Simulation summary

Formula & Symmetry & Functional & Atomic volume [A^3/atom] \\
\hline
Ga$_4$SSe$_3$ & P3m1 & PET-OMat-S+D3(BJ) (machine-learned potential) & 23.8 \\